Simulation summary

AlB2Sb3 in Amm2 by rVV10 -> formation energy from the elements 0.76 eV per atom
ordered Mg0.2Zn0.8O in I-4m2 by r2SCAN+D4 (remark: doubtful: it includes the strain energy of another functional's geometry) -> formation energy from the elements -1.94 eV per atom
KFe2As2 in I4/mmm by WC (remark: doubtful: it includes the strain energy of another functional's geometry) -> formation energy from the elements -0.28 eV per atom
PbSnS2 in R-3m by PET-OMat-S (machine-learned potential) -> formation energy from the elements -0.49 eV per atom
G-phase Ta6Fe16Si7 by DFT (PBE) -> formation energy from the elements -0.47 eV per atom
CaCu5-type LaCo5 in P6/mmm by DFT (r2SCAN) (remark: doubtful: it includes the strain energy of another functional's geometry) -> formation energy from the elements 0.02 eV per atom
WSiC2 in P3m1, P3m1 order with 38% unlike pairs by DFT (PBE) (remark: doubtful: it includes the strain energy of another functional's geometry) -> formation energy from the elements 0.25 eV per atom
BaSrHfTiO6 in Pmm2 by DFT (r2SCAN) -> formation energy from the elements -3.53 eV per atom
MgPbO2 in P4mm by rev-vdW-DF2 -> formation energy from the elements -1.85 eV per atom
Pb2ZrNbO6 in Pmm2 by DFT (PBEsol) -> formation energy from the elements -2.26 eV per atom
Ge3Si3C in Cm by PET-MAD-S 1.6 (machine-learned potential) -> formation energy from the elements 0.22 eV per atom
Ta3Nb in Fm-3m by SevenNet-l3i5 (machine-learned potential) -> formation energy from the elements 0.00 eV per atom
RuCoNiSi6 in Imm2 by MS2 (remark: doubtful: it includes the strain energy of another functional's geometry) -> formation energy from the elements -0.22 eV per atom
Sr3LaTa3O12 in R3m by DFT (PBEsol) -> formation energy from the elements -3.17 eV per atom
Co2As in P4/nmm by PET-OMat-S (machine-learned potential) -> formation energy from the elements -0.12 eV per atom; vs expt.: Co2As (phase not stated): formation enthalpy -39.7 kJ/mol, or -0.137 eV/atom (298.15 K)
BaNi2B2O6 in I4/mcm by PBE+U -> formation energy from the elements -2.30 eV per atom
Li6MgCl8 in Fm-3m by SevenNet-0 (machine-learned potential) -> formation energy from the elements -1.89 eV per atom
Sr2ZrGeO6 in Amm2 by DFT-LDA (remark: doubtful: it includes the strain energy of another functional's geometry) -> formation energy from the elements -3.17 eV per atom
HoMnAl3Si in Pmma by DFT (PBE) -> formation energy from the elements -0.42 eV per atom
TaSi4C5 in R3m by PET-OMAD-S (machine-learned potential) -> formation energy from the elements -0.11 eV per atom
PdS in P63/mmc by DFT (PBEsol) -> formation energy from the elements -0.26 eV per atom; vs expt.: PdS (P42/m): formation enthalpy -75 kJ/mol, or -0.389 eV/atom
TiTaNbN3 in C2/m by PET-MAD-S 1.6 (machine-learned potential) -> formation energy from the elements -1.42 eV per atom
GeSb2Se4 in I-4m2 by RPBE (remark: doubtful: it includes the strain energy of another functional's geometry) -> formation energy from the elements -0.09 eV per atom
TiN by DFT-LDA -> formation energy from the elements -2.42 eV per atom; vs expt.: formation enthalpy -338 kJ/mol (rock-salt (B1), 293 K)